Relaxed structures from a DFT study of the aqueous oxidation of the Si-Si bond of SiH2-Si on an edge of a ten-atom cage cut from silicon and capped with H, as on a (100) face (a cluster model of silicon) by H2O2 with NH3; 3 further explicit waters, its parts already together, multistep oxidation

They can include metastable forms and fragments. Learned potentials proposed many of the starting structures.

The reactants' complex (27 H, 1 N, 5 O and 10 Si atoms, singlet), relaxed in B3LYP-D4 in a continuum of water:
43
pbc="F F F"
Si 1.402 2.047 -3.18
Si 0.661 0.128 -4.313
Si -1.445 -0.499 -3.487
Si -1.292 -0.943 -1.188
Si -0.543 0.976 -0.067
Si 1.566 1.604 -0.881
Si 3.095 -0.147 -0.558
Si 2.348 -2.081 -1.658
Si 2.178 -1.628 -3.955
Si 0.24 -2.682 -0.82
O -2.341 -0.059 4.519
O -2.352 1.194 3.805
N -3.917 0.618 1.743
O 0.11 2.384 3.661
O -0.371 -1.499 3.392
O 1.748 0.211 3.498
H 2.731 2.461 -3.711
H 0.448 3.167 -3.414
H 0.563 0.415 -5.774
H -1.93 -1.708 -4.208
H -2.426 0.597 -3.723
H -2.63 -1.338 -0.658
H -1.512 2.09 -0.272
H -0.465 0.695 1.387
H 2.043 2.823 -0.165
H 4.432 0.248 -1.082
H 3.248 -0.425 0.899
H 3.317 -3.193 -1.434
H 1.715 -2.847 -4.677
H 3.516 -1.258 -4.494
H 0.338 -2.952 0.643
H -0.231 -3.929 -1.484
H -1.608 -0.574 4.076
H -2.947 0.99 2.983
H -0.783 1.961 3.709
H -4.893 0.554 2.042
H -3.883 1.318 0.998
H 0.202 2.874 4.492
H 2.247 0.259 2.669
H -0.557 -1.702 2.462
H 0.437 -0.924 3.373
H 1.224 1.052 3.539
H -3.681 -0.28 1.314

The products' complex (27 H, 1 N, 5 O and 10 Si atoms, singlet), relaxed in B3LYP-D4 in a continuum of water:
43
pbc="F F F"
Si 1.218 2.453 -3.459
Si -0.939 1.751 -2.866
Si -1.547 2.584 -0.75
Si 0.122 2.773 0.904
Si 2.314 2.976 0.083
Si 2.736 1.699 -1.837
Si 2.593 -0.632 -1.561
Si 0.428 -1.568 -1.385
Si -0.965 -0.59 -3.014
Si 0.141 1.079 2.531
O 0.942 -0.272 2.014
O -0.223 -1.421 0.094
N -2.812 -1.099 0.661
O -0.335 -3.616 1.685
O -2.938 -3.343 2.413
O 1.373 -2.454 3.599
H 1.288 3.939 -3.551
H 1.56 1.903 -4.802
H -1.924 2.318 -3.836
H -2.072 3.962 -0.976
H -2.681 1.784 -0.205
H -0.192 4.035 1.642
H 2.576 4.401 -0.271
H 3.263 2.614 1.175
H 4.124 2.027 -2.284
H 3.435 -1.029 -0.395
H 3.239 -1.218 -2.775
H 0.608 -3.009 -1.767
H -2.367 -1.08 -2.861
H -0.516 -0.956 -4.39
H 0.872 1.582 3.724
H -1.25 0.74 2.952
H -2.989 -0.192 1.101
H 0.504 -0.75 1.208
H -1.78 -1.179 0.381
H -3.023 -1.867 1.335
H -3.411 -1.185 -0.166
H 0.277 -3.35 2.407
H -0.287 -2.852 1.051
H -2.994 -3.125 3.356
H -1.971 -3.496 2.237
H 2.302 -2.719 3.527
H 1.302 -1.618 3.075

An intermediate (27 H, 1 N, 5 O and 10 Si atoms, singlet), relaxed in B3LYP-D4 in a continuum of water:
43
pbc="F F F"
Si -0.212 1.062 4.361
Si 1.878 0.902 3.305
Si 2.33 2.883 2.137
Si 0.713 3.114 0.449
Si -1.278 3.525 1.626
Si -1.872 1.573 2.781
Si -1.965 -0.167 1.213
Si 0.091 -0.463 0.118
Si 1.778 -0.815 1.712
Si 0.573 1.362 -1.31
O 0.457 0.038 -2.738
O 0.707 0.647 -4.039
N -2.12 -3.305 -1.818
O -2.108 -0.775 -2.999
O 2.062 -2.128 -2.778
O 0.477 -4.275 -2.217
H -0.169 2.125 5.406
H -0.537 -0.219 5.051
H 2.927 0.59 4.322
H 2.378 4.027 3.096
H 3.701 2.767 1.555
H 1.039 4.428 -0.212
H -1.194 4.661 2.592
H -2.393 3.857 0.687
H -3.19 1.707 3.471
H -2.341 -1.444 1.888
H -3.029 0.118 0.207
H -0.027 -1.76 -0.609
H 1.522 -2.119 2.39
H 3.095 -0.937 1.023
H -0.521 2.125 -1.979
H 1.97 1.655 -1.755
H -1.16 -3.702 -1.974
H 1.676 0.755 -4.042
H -2.307 -3.248 -0.812
H -2.17 -2.342 -2.24
H -2.822 -3.912 -2.253
H -2.634 -0.126 -2.507
H -1.168 -0.463 -2.909
H 2.72 -2.003 -2.077
H 1.48 -1.322 -2.729
H 0.571 -4.888 -2.962
H 1.072 -3.509 -2.432
